Simulation summary

formula & symmetry & system & functional & result \\
\hline
CuNiRuTa & Pmmm & (001) in-plane biaxial strain of -2.4% & HISS & D(E) averaged from about 0.2 eV below to about 0.2 eV above E$_F$ 0.104 states/eV per atom; strain energy 23.57 meV atom⁻¹; direction-averaged in-plane stress σ$_{ip}$ (positive for tension) -12.63 GPa \\
Cu$_3$S$_2$ & R32 & - & HISS & D(E) averaged from about 0.2 eV below to about 0.2 eV above E$_F$ 0.735 states/eV per atom \\
Bi$_3$AlIn$_2$ & Cm & fixed In$_2$AlSb$_3$ cell & DFT (PBEsol) & D(E) averaged from about 0.2 eV below to about 0.2 eV above E$_F$ 0.409 states/eV per atom \\
Y3Zr & Pm-3m & - & rSCAN & D(E) averaged from about 0.2 eV below to about 0.2 eV above E$_F$ 1.422 states/eV per atom; Fermi-surface average of v$_F$ 2.651 10⁵ m/s \\
ZnPt$_2$Sc & I4/mmm & ε_[100] = -2.25%, uniaxial & r2SCAN meta-GGA & D(E) averaged from about 0.2 eV below to about 0.2 eV above E$_F$ 0.281 states/eV per atom; Fermi-surface average of v$_F$ 7.729 10⁵ m/s; strain energy 3.409 meV atom⁻¹; tension-positive uniaxial stress -2.855 GPa \\
CdAgSr$_2$ & Amm2 & fixed Sr$_2$AgZn cell & rVV10 & D(E) averaged from about 0.2 eV below to about 0.2 eV above E$_F$ 0.655 states/eV per atom; Fermi-surface average of v$_F$ 4.310 10⁵ m/s \\
MoTaSi & P-62m & - & BEEF-vdW & D(E) averaged from about 0.2 eV below to about 0.2 eV above E$_F$ 0.361 states/eV per atom \\
ε-Fe & - & - & LDA (VWN) & D(E) averaged from about 0.2 eV below to about 0.2 eV above E$_F$ 1.190 states/eV per atom; Fermi-surface average of v$_F$ 3.795 10⁵ m/s \\
SiGe4C & P3m1 & +0.75% uniaxial strain along [1-100] & OFR2 & D(E) averaged from about 0.2 eV below to about 0.2 eV above E$_F$ 0.078 states/eV per atom \\
Au$_8$Cr & I4/mmm & - & AM05 & D(E) averaged from about 0.2 eV below to about 0.2 eV above E$_F$ 0.365 states/eV per atom; spin polarization P close to the Fermi level -4.78 %; largest on-site spin moment 3.601 μ_B \\
InSnSb & P3m1 & - & HSE06 hybrid DFT & D(E) averaged from about 0.2 eV below to about 0.2 eV above E$_F$ 0.336 states/eV per atom; Fermi-surface average of v$_F$ 9.821 10⁵ m/s; G$_{Hill}$ 23.18 GPa; Young's modulus (Voigt–Reuss–Hill average) 57.40 GPa; c$_{11}$ 71.19 GPa; c$_{12}$ 12.01 GPa \\
TiWNbC$_3$ & P3m1 & fixed NbWSiC$_3$ cell & DFT (PBEsol) & D(E) averaged from about 0.2 eV below to about 0.2 eV above E$_F$ 0.443 states/eV per atom \\
Ni$_2$RhCa$_2$ & Immm & - & TM & D(E) averaged from about 0.2 eV below to about 0.2 eV above E$_F$ 0.633 states/eV per atom \\
Fe$_2$BaPAs & I4mm & ε_[100] = +0.75%, uniaxial & DFT (PBEsol) & D(E) averaged from about 0.2 eV below to about 0.2 eV above E$_F$ 0.567 states/eV per atom; strain energy 0.432 meV atom⁻¹; tension-positive uniaxial stress 1.064 GPa \\
Au2CuSbSe4 & I-42m & at 0.5 GPa & DFT (PBEsol) & D(E) averaged from about 0.2 eV below to about 0.2 eV above E$_F$ 0.460 states/eV per atom \\
Lu4CS2 & Cmmm & - & optB88-vdW & D(E) averaged from about 0.2 eV below to about 0.2 eV above E$_F$ 0.424 states/eV per atom \\